DFT results

At the r²SCAN+rVV10//rev-vdW-DF2 level, monoclinic CuF2 (remark: not checked against measurements; open d shells are described poorly without a U) shows a harmonic-phonon reaction enthalpy for formation from solid Cu and F2 gas (298 K, 1 bar) of -1.861 eV/atom. According to rev-vdW-DF2, orthorhombic PtF6 (remark: not checked against measurements; open d shells are described poorly without a U) has a harmonic-phonon reaction enthalpy for formation from solid Pt and F2 gas (298 K, 1 bar) of -1.152 eV/atom. At the rev-vdW-DF2 level, MnP-type PdSi (Pnma) (remark: counts from a falsely ferromagnetic state of an element) shows an enthalpy of formation at 298 K (harmonic approximation) of -0.521 eV/atom. According to r²SCAN+rVV10//rev-vdW-DF2, 3R-ZrCl2 (R3m) (remark: not checked against measurements) has a harmonic-phonon reaction enthalpy for formation from solid Zr and Cl2 gas (298 K, 1 bar) of -2.030 eV/atom. According to rev-vdW-DF2, RuAl6 (Cmcm) (remark: has imaginary modes) has an enthalpy of formation at 298 K (harmonic approximation) of -0.315 eV/atom. At the optB88-vdW//rev-vdW-DF2 level, CrB-type NiB (remark: not checked against measurements) shows an enthalpy of formation at 298 K (harmonic approximation) of -0.204 eV/atom. At the RPBE//rev-vdW-DF2 level, PdAl2 (Fm-3m) (remark: counts from a falsely ferromagnetic state of an element) shows an enthalpy of formation at 298 K (harmonic approximation) of -0.597 eV/atom. According to rev-vdW-DF2, Pd2B (Pnnm) (remark: not checked against measurements; counts from a falsely ferromagnetic state of an element) has an enthalpy of formation at 298 K (harmonic approximation) of -0.269 eV/atom. At the r²SCAN+rVV10//rev-vdW-DF2 level, NbF5 (C2/m) (remark: not checked against measurements; has imaginary modes) shows a harmonic-phonon reaction enthalpy for formation from solid Nb and F2 gas (298 K, 1 bar) of -3.342 eV/atom. According to RPBE//rev-vdW-DF2, corundum V2O3 (remark: not checked against measurements; open d shells are described poorly without a U) has a harmonic-phonon reaction enthalpy for formation from solid V and O2 gas (298 K, 1 bar) of -2.071 eV/atom. According to optB88-vdW//rev-vdW-DF2, TiCl2 (R3m) (remark: not checked against measurements) has a harmonic-phonon reaction enthalpy for formation from solid Ti and Cl2 gas (298 K, 1 bar) of -1.773 eV/atom. According to optB88-vdW//rev-vdW-DF2, arsenopyrite-type RhP2 (remark: not checked against measurements) has a ΔfH at T = 298 K, harmonic, referenced to Rh(s) + black P of -0.649 eV/atom. According to rev-vdW-DF2, Sc7P3 (P6_3mc) (remark: not checked against measurements) has a ΔfH at T = 298 K, harmonic, referenced to Sc(s) + black P of -1.006 eV/atom. At the RPBE//rev-vdW-DF2 level, MoAl4 (Cm) shows an enthalpy of formation at 298 K (harmonic approximation) of -0.240 eV/atom. According to RPBE//rev-vdW-DF2, V4P3 (Cmcm) (remark: not checked against measurements) has a ΔfH at T = 298 K, harmonic, referenced to V(s) + black P of -0.841 eV/atom. At the RPBE//rev-vdW-DF2 level, epsilon-HfH2 (I4/mmm) (remark: not checked against measurements) shows a harmonic-phonon reaction enthalpy for formation from solid Hf and H2 gas (298 K, 1 bar) of -0.342 eV/atom.